First-principles data

With r²SCAN+rVV10, we obtain for NbSe3 (niobium triselenide) (No. 11) an interband imaginary permittivity ε″ at 3 eV of 11 and an interband imaginary permittivity ε″ at 5 eV of 10.

With r²SCAN+rVV10, we obtain for K2LaNpTe4 (No. 10) an E_form of -1.59 eV per atom.

Calculations on TiRhGa (No. 189) with r²SCAN yield a lightness in the CIE L*a*b* color space of 81, a CIELAB a* (+ red, − green) of -5, a CIELAB b* (+ yellow, − blue) of 5 and a C*ab of 7.

Calculations on RbNaCo2Cl6 (No. 15) with r²SCAN+U+rVV10 yield a ⟨V_Bader⟩(Rb) of 27.4 Å³, a ⟨V_Bader⟩(Na) of 10.8 Å³, a ⟨V_Bader⟩(Co) of 12.6 Å³ and a ⟨V_Bader⟩(Cl) of 31.0 Å³.